First-principles data

BEEF-vdW gives Zr2N(101) surface (I41/amd) (t_film = 8.1 Å) a density of states within about 0.2 eV of the Fermi energy of 1.044 states/eV per atom.
DFT-LDA predicts that a (100) film of RhPt2Zn (about 8 Å thick ({110} on the underlying tetragonal axes), with Ir for the outermost Pt) has a density of states within about 0.2 eV of the Fermi energy of 1.212 states/eV per atom.